DFT results

1. potassium lithium iron oxide (KLiFe2O4) (P6322, #182): r²SCAN magnetization M 0.0 μB per atom
2. La5Sm3Mg2Cu2 intermetallic (F-43m, #216): r²SCAN (remark: 4f moments left out; the magnetic order is undecided) magnetization M 0.1 μB per atom
3. PdSe4Cl2 (I4mm): r2SCAN+rVV10 magnetization M 0.0 μB per atom
4. LaSeS (C2/m): r²SCAN magnetization M 0.0 μB per atom
5. sodium mercury tin sulfide (Na2HgSnS4) (Pmn21, #31): r²SCAN magnetization M 0.0 μB per atom
6. Zr6HgCd intermetallic (P4/mmm, #123): r2SCAN+rVV10 magnetization M 0.0 μB per atom
7. niobium cobalt arsenide (Nb6Co7As7) (R3, #146): r²SCAN magnetization M 0.0 μB per atom
8. Cr4Ge2O9 (R32): r2SCAN+U magnetization M 0.0 μB per atom
9. rubidium nickel fluoride (Rb3Ni4F12) (P4/mmm, #123): r²SCAN magnetization M 0.0 μB per atom
10. CH3PBr2 (Cm, #8): r2SCAN+D4 magnetization M 0.0 μB per atom
11. ruthenium vanadium germanide (Ru2VGe) (Fm-3m, #225): GGA-PBE magnetization M 0.2 μB per atom
12. calcium magnesium phosphide (Ca2MgP2) (Pmmn, #59): r²SCAN magnetization M 0.0 μB per atom
13. KGdS2 (R-3m): r²SCAN magnetization M 0.0 μB per atom
14. cesium nickel chromium sulfide (Cs4Ni3Cr3S8) (Cmm2, #35): GGA-PBE magnetization M 0.0 μB per atom
15. sodium silver fluoride (Na2AgF6) (P42/mnm, #136): r²SCAN (remark: the magnetic order is undecided) magnetization M 0.1 μB per atom
16. YRu2 (P63/mmc): GGA-PBE magnetization M 0.0 μB per atom
17. technetium rhodium silicide (TcRhSi2) (P21, #4): r²SCAN magnetization M 0.0 μB per atom
18. AgFeF3 (Cmmm): r2SCAN+U magnetization M 0.0 μB per atom
19. manganese cobalt nickel germanide (Mn2Co3NiGe2) (Pn-3m, #224): r²SCAN magnetization M 1.4 μB per atom
20. YPd2 intermetallic (Imma, #74): r²SCAN magnetization M 0.0 μB per atom
21. TlMoCl4 (C2/c): r2SCAN+rVV10 magnetization M 0.0 μB per atom
22. manganese rhenium chloride (Mn2ReCl7) (C2, #5): r2SCAN+rVV10 (remark: the magnetic order is undecided) magnetization M 0.0 μB per atom
23. La3Sb (Pm-3m): r²SCAN magnetization M 0.0 μB per atom
24. sodium iron sulfide (Na3Fe2S4) (I222, #23): r²SCAN magnetization M 0.0 μB per atom